Relaxed structures from a DFT study of Be on Al's site at the As core of the 30° Shockley partial in AlAs (F-43m)

They can include metastable forms and reference structures, such as a clean host or a free molecule. Learned potentials proposed many of the starting structures, and made any amorphous part.

The defect in the dipole's cell (Al287As288Be, charge -2, net moment 1 μB), relaxed in r2SCAN:
576
Lattice="21.4726 -19.6914 0.9582 20.3661 19.6914 -0.876 0 0 16.0645" pbc="T T T"
As 12.511 9.4 -0.38
Al 14.845 10.216 -0.26
Al 28.793 10.314 -0.306
As 17.215 6.128 -0.21
As 24.196 6.14 -0.172
Al 19.537 6.945 -0.174
Al 26.505 6.975 -0.222
As 19.516 9.404 -0.187
As 26.491 9.424 -0.228
Al 21.84 10.224 -0.179
As 14.872 12.687 -0.235
Al 17.208 13.5 -0.157
Al 24.172 13.5 -0.169
Al 24.256 3.686 -0.112
As 21.846 12.681 -0.143
As 17.262 15.963 -0.07
As 24.19 15.957 -0.09
Al 22.086 0.4 0.03
Al 19.598 16.797 -0.042
Al 26.898 -2.871 0.231
Al 12.953 -2.966 0.261
As 29.339 -6.963 0.385
As 31.69 -3.609 0.381
Be 10.758 -6.293 0.471
Al 31.667 -6.101 0.476
As 10.78 -4.057 0.466
As 8.556 -6.958 0.599
Al 6.143 -2.9 0.732
Al 34.046 -2.825 0.821
As 6.183 -0.433 0.941
Al 3.938 0.42 0.985
As 41.213 -0.428 1.061
Al 38.932 0.414 1.117
As 34.2 -0.375 1.204
As 4.236 2.874 1.217
Al 6.618 3.632 1.301
As 6.659 6.112 1.384
Al 34.54 3.766 1.481
As 34.583 6.207 1.521
Al 9.004 6.906 1.547
As 32.235 3.022 1.64
Al 11.344 10.247 1.605
As 11.44 2.787 1.653
As 13.706 6.121 1.701
Al 29.955 7.028 1.661
As 29.947 9.458 1.673
As 9.612 -0.668 1.772
Al 13.756 3.65 1.772
Al 27.716 3.695 1.843
As 20.713 6.133 1.841
As 27.665 6.149 1.777
Al 16.033 6.941 1.783
Al 23.029 6.954 1.835
As 16.021 9.407 1.761
As 23.003 9.408 1.824
Al 18.35 10.222 1.818
Al 25.321 10.234 1.782
As 25.335 12.682 1.815
As 30.081 -0.434 1.941
As 18.465 2.857 1.884
As 25.42 2.858 1.901
Al 20.776 3.676 1.902
As 18.365 12.684 1.852
Al 20.694 13.504 1.872
Al 23.058 16.798 1.935
As 23.258 -0.425 2.05
Al 11.803 0.351 1.998
Al 18.625 0.401 2.033
Al 25.556 0.403 2.021
As 20.732 15.964 1.955
As 16.343 -0.429 2.051
As 18.741 -16.817 2.203
Al 21.064 -15.986 2.171
As 21.137 -13.526 2.246
As 21.081 -3.695 2.183
Al 16.433 -2.888 2.188
Al 23.392 -2.881 2.187
Al 16.526 -12.68 2.309
Al 23.464 -12.71 2.259
As 16.528 -10.231 2.335
As 23.488 -10.248 2.283
Al 18.84 -9.42 2.286
Al 25.818 -9.443 2.331
As 11.829 -6.995 2.342
As 18.819 -6.965 2.269
As 25.809 -6.979 2.298
Al 14.128 -6.189 2.322
Al 21.132 -6.153 2.251
As 14.154 -3.731 2.266
As 28.094 -3.698 2.276
Al 30.414 -2.842 2.315
Al 32.211 0.672 2.3
Al 11.899 -9.407 2.44
Al 28.136 -6.16 2.368
Al 9.627 -3.077 2.374
As 30.495 -10.296 2.464
As 32.838 -6.958 2.514
Al 7.304 -6.206 2.575
Al 35.182 -6.169 2.723
As 7.28 -3.757 2.694
As 35.236 -3.704 2.809
Al 37.593 -2.892 2.908
Al 7.57 0.309 2.901
As 2.773 -0.428 2.959
Al 0.507 0.417 3.016
As 37.803 -0.435 3.115
Al 35.511 0.378 3.202
As 7.836 2.772 3.294
As 35.659 2.856 3.441
Al 33.427 7.039 3.543
Al 10.202 3.56 3.609
As 10.184 6.059 3.581
As 12.514 9.408 3.636
Al 31.141 3.841 3.682
As 31.104 6.268 3.667
Al 12.509 6.924 3.686
Al 28.79 10.262 3.695
As 14.96 2.851 3.818
As 28.891 2.864 3.835
As 17.219 6.134 3.806
As 24.195 6.136 3.843
Al 19.54 6.949 3.842
Al 26.504 6.971 3.788
As 19.521 9.408 3.827
As 26.479 9.419 3.784
Al 14.848 10.224 3.758
Al 21.844 10.229 3.835
As 14.871 12.694 3.784
Al 24.183 13.51 3.832
As 21.948 2.855 3.923
Al 17.276 3.672 3.872
Al 24.253 3.68 3.902
As 21.857 12.687 3.867
Al 17.208 13.505 3.864
As 24.209 15.966 3.911
Al 15.15 0.393 4.027
Al 22.083 0.399 4.045
Al 28.992 0.389 3.986
As 17.261 15.968 3.958
Al 19.6 16.8 3.982
As 12.878 -0.445 4.08
As 19.783 -0.42 4.062
As 26.696 -0.425 4.058
As 22.21 -16.813 4.168
Al 17.597 -15.989 4.229
Al 24.553 -15.991 4.184
As 17.597 -3.693 4.212
As 24.576 -3.702 4.215
Al 19.899 -2.877 4.179
As 17.667 -13.528 4.299
As 24.625 -13.527 4.265
Al 19.984 -12.706 4.264
Al 26.97 -12.737 4.337
As 26.997 -10.262 4.349
As 20.001 -10.246 4.29
Al 22.321 -9.431 4.289
As 15.329 -6.962 4.331
As 22.306 -6.972 4.267
Al 24.628 -6.161 4.292
Al 17.637 -6.149 4.272
Al 12.973 -2.906 4.253
Al 26.894 -2.875 4.251
As 13.052 -10.215 4.445
Al 15.363 -9.408 4.352
Al 29.332 -9.445 4.45
As 29.343 -6.961 4.398
Al 10.757 -6.224 4.406
As 10.713 -3.787 4.444
As 31.702 -3.598 4.386
Al 31.672 -6.094 4.488
As 8.421 -6.993 4.602
Al 6.165 -2.88 4.726
Al 34.081 -2.861 4.821
As 6.239 -0.418 4.864
Al 3.978 0.413 4.947
Al 32.278 0.671 4.9
As 41.214 -0.426 5.108
As 34.412 -0.447 5.243
Al 38.925 0.41 5.163
As 4.251 2.87 5.218
Al 6.636 3.62 5.293
As 6.666 6.105 5.385
Al 34.567 3.774 5.467
As 34.592 6.215 5.524
Al 9.008 6.907 5.558
Al 11.345 10.249 5.621
As 9.459 -0.558 5.74
As 11.436 2.8 5.681
As 32.283 3.001 5.66
As 13.707 6.126 5.719
Al 29.954 7.038 5.694
As 29.941 9.475 5.705
Al 13.747 3.656 5.794
Al 27.715 3.7 5.825
As 27.665 6.156 5.792
Al 16.034 6.943 5.8
Al 23.027 6.954 5.849
As 16.026 9.409 5.776
As 23.002 9.41 5.84
Al 18.355 10.224 5.833
Al 25.32 10.235 5.8
As 25.317 12.685 5.834
As 18.459 2.858 5.903
As 25.419 2.861 5.915
Al 20.771 3.674 5.919
As 20.711 6.133 5.858
As 18.377 12.685 5.866
Al 20.707 13.508 5.885
Al 23.09 16.804 5.945
As 30.283 -0.365 5.988
Al 18.591 0.401 6.049
Al 25.543 0.405 6.049
As 20.757 15.968 5.968
As 16.291 -0.416 6.076
As 23.249 -0.425 6.072
Al 11.638 0.345 6.052
As 18.741 -16.819 6.22
Al 21.066 -15.989 6.188
As 21.078 -3.695 6.199
Al 16.412 -2.874 6.208
Al 23.389 -2.881 6.203
As 21.14 -13.527 6.264
Al 16.535 -12.675 6.32
Al 23.468 -12.71 6.275
As 16.532 -10.227 6.348
As 23.493 -10.246 6.299
Al 18.844 -9.416 6.301
Al 25.824 -9.436 6.343
As 18.816 -6.962 6.281
As 25.82 -6.969 6.313
Al 21.13 -6.152 6.266
Al 14.166 -6.148 6.348
As 14.117 -3.694 6.291
As 28.123 -3.677 6.286
Al 30.446 -2.803 6.321
Al 28.15 -6.146 6.381
Al 9.552 -2.865 6.428
As 30.497 -10.295 6.479
Al 11.892 -9.4 6.47
As 11.859 -6.957 6.477
As 32.837 -6.955 6.53
Al 7.267 -6.18 6.626
Al 35.181 -6.172 6.748
As 7.268 -3.743 6.704
As 35.229 -3.705 6.846
Al 37.584 -2.886 6.934
Al 7.55 0.361 6.873
As 2.862 -0.422 6.971
Al 0.576 0.412 7.031
As 37.766 -0.424 7.169
Al 35.485 0.452 7.26
As 7.81 2.813 7.32
As 35.665 2.903 7.462
Al 33.431 7.023 7.55
Al 10.183 3.575 7.62
As 10.18 6.07 7.6
Al 31.12 3.771 7.666
As 31.118 6.215 7.678
Al 12.508 6.924 7.705
As 12.516 9.408 7.653
Al 28.783 10.281 7.723
As 14.948 2.852 7.838
As 28.859 2.89 7.847
As 17.214 6.132 7.824
Al 26.501 6.972 7.804
As 19.521 9.409 7.845
As 26.477 9.424 7.802
Al 14.851 10.218 7.775
As 14.881 12.686 7.799
Al 29.05 0.448 7.944
As 21.948 2.857 7.938
Al 17.266 3.67 7.892
Al 24.253 3.685 7.914
As 24.192 6.14 7.859
Al 19.537 6.948 7.859
Al 21.844 10.231 7.852
As 21.857 12.69 7.888
Al 17.218 13.501 7.877
Al 24.182 13.517 7.86
As 24.22 15.975 7.938
As 17.278 15.963 7.964
Al 19.619 16.797 7.992
As 12.784 -0.426 8.131
As 19.773 -0.421 8.067
As 26.754 -0.415 8.056
Al 15.083 0.394 8.066
Al 22.071 0.4 8.057
As 22.227 -16.815 8.179
Al 17.615 -15.98 8.248
Al 24.569 -15.997 8.19
As 17.589 -3.693 8.221
As 24.587 -3.695 8.227
Al 19.893 -2.877 8.191
As 17.673 -13.521 8.315
As 24.632 -13.532 8.278
Al 19.991 -12.702 8.28
Al 26.975 -12.735 8.339
As 20.006 -10.242 8.305
Al 22.326 -9.428 8.303
As 22.31 -6.968 8.28
Al 24.634 -6.157 8.305
Al 17.644 -6.148 8.289
Al 12.935 -2.876 8.298
Al 26.908 -2.871 8.257
As 26.998 -10.26 8.359
Al 15.365 -9.412 8.364
As 15.336 -6.963 8.351
As 29.342 -6.961 8.414
As 31.688 -3.605 8.406
As 13.053 -10.225 8.457
Al 29.333 -9.445 8.464
Al 10.7 -6.108 8.504
Al 31.67 -6.1 8.506
As 10.632 -3.649 8.508
As 8.403 -6.971 8.633
Al 6.184 -2.886 8.754
Al 34.046 -2.856 8.846
As 6.359 -0.426 8.894
Al 4.067 0.407 8.98
As 41.257 -0.43 9.107
As 34.251 -0.397 9.23
Al 38.974 0.413 9.159
As 4.255 2.871 9.236
Al 6.616 3.666 9.306
As 6.66 6.139 9.401
Al 34.574 3.778 9.501
As 34.587 6.216 9.543
Al 9.007 6.916 9.578
Al 11.347 10.248 9.639
As 11.404 2.785 9.696
As 32.255 3.045 9.695
As 13.698 6.114 9.739
Al 29.953 7.035 9.69
As 29.941 9.472 9.712
Al 13.727 3.639 9.815
As 27.663 6.158 9.807
Al 16.027 6.936 9.819
As 16.022 9.404 9.795
Al 25.319 10.237 9.822
As 18.456 2.856 9.918
As 25.416 2.861 9.929
Al 20.768 3.675 9.933
Al 27.707 3.705 9.861
As 20.71 6.133 9.874
Al 23.025 6.956 9.867
As 23.002 9.411 9.857
Al 18.352 10.222 9.851
As 18.375 12.685 9.886
As 25.319 12.689 9.859
Al 20.706 13.508 9.907
As 30.119 -0.424 10.03
Al 25.557 0.407 10.041
As 20.756 15.969 9.99
Al 23.089 16.806 9.97
As 16.296 -0.423 10.074
As 23.26 -0.425 10.069
Al 18.591 0.399 10.055
Al 32.261 0.677 10.145
As 18.76 -16.817 10.234
Al 21.083 -15.99 10.2
As 21.081 -3.695 10.207
Al 16.407 -2.879 10.22
Al 23.393 -2.881 10.214
Al 11.593 0.34 10.163
As 21.146 -13.528 10.278
Al 16.535 -12.677 10.335
Al 23.474 -12.712 10.288
As 23.494 -10.248 10.314
Al 18.845 -9.418 10.315
As 18.818 -6.964 10.297
As 25.815 -6.975 10.328
Al 21.133 -6.152 10.28
As 14.113 -3.703 10.301
As 28.104 -3.691 10.307
As 16.532 -10.229 10.36
Al 25.824 -9.442 10.358
Al 14.166 -6.154 10.368
Al 28.143 -6.158 10.398
Al 30.432 -2.86 10.358
As 30.497 -10.288 10.497
Al 11.891 -9.402 10.476
As 11.857 -6.958 10.497
As 32.841 -6.957 10.545
Al 9.569 -2.857 10.637
Al 7.27 -6.174 10.676
As 7.274 -3.733 10.747
Al 35.186 -6.176 10.755
As 35.241 -3.708 10.84
Al 37.601 -2.899 10.938
As 2.876 -0.418 10.98
Al 0.581 0.41 11.046
Al 7.493 0.392 10.962
As 37.813 -0.44 11.145
Al 35.541 0.403 11.218
As 9.65 -0.531 11.271
As 7.769 2.848 11.329
As 35.679 2.869 11.468
Al 10.155 3.56 11.636
As 10.173 6.061 11.619
Al 33.43 7.037 11.567
Al 31.106 3.856 11.711
As 31.102 6.275 11.697
Al 12.501 6.917 11.722
As 12.512 9.403 11.671
Al 28.787 10.263 11.748
As 17.214 6.129 11.84
Al 26.499 6.973 11.821
As 26.476 9.421 11.82
Al 14.846 10.22 11.792
As 14.872 12.692 11.818
As 14.951 2.836 11.853
As 28.866 2.88 11.867
Al 17.266 3.667 11.908
Al 24.247 3.683 11.929
As 24.192 6.137 11.873
Al 19.536 6.946 11.876
As 19.519 9.406 11.861
Al 21.843 10.228 11.871
As 21.857 12.686 11.908
Al 17.21 13.502 11.895
Al 24.185 13.51 11.889
Al 28.959 0.417 12.028
As 21.946 2.854 11.95
As 17.265 15.966 11.989
As 24.21 15.969 11.963
Al 19.606 16.799 12.01
As 19.788 -0.423 12.067
As 26.684 -0.428 12.085
Al 15.162 0.379 12.1
Al 22.082 0.398 12.06
As 22.226 -16.817 12.201
Al 24.567 -15.999 12.21
As 17.597 -3.699 12.227
As 24.578 -3.703 12.244
Al 19.898 -2.879 12.201
As 12.893 -0.453 12.168
Al 17.622 -15.984 12.258
As 17.673 -13.525 12.329
As 24.631 -13.532 12.296
Al 19.991 -12.705 12.293
As 20.004 -10.245 12.319
Al 22.325 -9.431 12.318
As 22.308 -6.971 12.296
Al 17.638 -6.153 12.304
Al 24.631 -6.163 12.323
Al 12.971 -2.907 12.34
Al 26.896 -2.879 12.283
Al 26.97 -12.728 12.363
As 26.996 -10.255 12.38
Al 15.364 -9.413 12.376
As 15.332 -6.968 12.372
As 29.341 -6.961 12.432
As 31.699 -3.615 12.427
As 13.052 -10.218 12.469
Al 29.332 -9.444 12.483
Al 31.672 -6.111 12.524
Al 10.756 -6.224 12.602
As 10.706 -3.79 12.583
As 8.416 -6.993 12.661
Al 6.168 -2.886 12.787
Al 34.07 -2.882 12.844
As 6.279 -0.42 12.95
Al 4.009 0.411 13.029
As 41.226 -0.425 13.117
Al 32.23 0.678 13.114
As 34.368 -0.439 13.217
Al 38.932 0.413 13.188
As 4.24 2.873 13.264
Al 6.602 3.667 13.332
As 6.654 6.137 13.427
Al 34.581 3.772 13.495
As 34.589 6.209 13.55
Al 9.004 6.913 13.594
As 11.385 2.744 13.706
As 32.271 3.025 13.676
Al 29.946 7.042 13.729
As 29.945 9.468 13.742
Al 11.345 10.246 13.655
Al 13.72 3.611 13.826
As 13.69 6.093 13.753
As 27.658 6.159 13.823
Al 16.02 6.925 13.833
As 16.017 9.395 13.809
Al 25.318 10.228 13.844
As 18.468 2.856 13.931
As 25.406 2.86 13.943
Al 27.695 3.709 13.867
As 20.713 6.132 13.89
Al 23.028 6.952 13.884
As 23 9.405 13.874
Al 18.347 10.215 13.866
As 18.368 12.677 13.9
As 25.325 12.675 13.881
Al 20.697 13.502 13.921
As 30.229 -0.386 14.018
Al 20.776 3.675 13.95
As 20.742 15.963 14.003
Al 23.069 16.8 13.987
As 16.373 -0.437 14.092
As 23.235 -0.429 14.092
Al 11.596 0.292 14.144
Al 18.644 0.4 14.074
Al 25.522 0.405 14.075
Al 21.074 -15.99 14.219
As 21.077 -3.698 14.223
Al 16.435 -2.895 14.239
Al 23.388 -2.884 14.232
As 18.747 -16.817 14.256
As 21.141 -13.528 14.295
Al 16.533 -12.678 14.35
Al 23.47 -12.711 14.305
As 23.492 -10.247 14.331
Al 18.841 -9.42 14.33
As 18.818 -6.966 14.311
As 25.818 -6.971 14.347
Al 21.131 -6.155 14.295
As 14.156 -3.741 14.321
As 28.117 -3.678 14.323
As 16.529 -10.231 14.375
Al 25.823 -9.439 14.379
Al 14.129 -6.196 14.394
Al 28.147 -6.149 14.417
Al 30.447 -2.833 14.368
As 30.495 -10.291 14.515
Al 11.9 -9.407 14.505
As 11.839 -6.997 14.629
As 32.837 -6.959 14.566
Al 7.294 -6.221 14.728
Al 9.591 -3.076 14.685
Al 35.178 -6.166 14.778
As 7.247 -3.775 14.764
As 35.221 -3.694 14.877
Al 37.578 -2.885 14.959
As 2.82 -0.424 15.005
Al 7.359 0.383 15.031
Al 0.545 0.415 15.058
As 37.728 -0.419 15.174
As 9.541 -0.659 15.261
Al 35.435 0.453 15.307
As 7.776 2.823 15.348
As 35.651 2.904 15.499
As 10.173 6.055 15.633
Al 33.432 7.006 15.588
Al 10.17 3.556 15.653
Al 31.101 3.773 15.718
As 31.113 6.211 15.702
Al 12.502 6.915 15.734
As 14.961 2.832 15.863
As 28.843 2.887 15.872
Al 17.274 3.666 15.918
Al 29.002 0.445 15.991
As 21.953 2.856 15.971
As 12.957 -0.495 16.095
As 19.796 -0.423 16.105
As 26.715 -0.419 16.076
Al 15.202 0.375 16.073
As 22.216 -16.814 16.219
Al 24.556 -15.992 16.234
Al 19.906 -2.88 16.224
Al 17.605 -15.98 16.28
As 17.666 -13.521 16.348
As 24.626 -13.528 16.315
Al 19.985 -12.702 16.31
As 20 -10.243 16.337
Al 22.321 -9.43 16.335
As 22.306 -6.969 16.312
Al 17.644 -6.159 16.322
Al 24.629 -6.159 16.339
As 17.609 -3.704 16.254
As 24.579 -3.698 16.26
Al 26.969 -12.735 16.39
As 26.995 -10.261 16.401
Al 15.36 -9.423 16.398
As 15.345 -6.978 16.385
As 13.058 -10.255 16.489
Al 29.33 -9.446 16.5
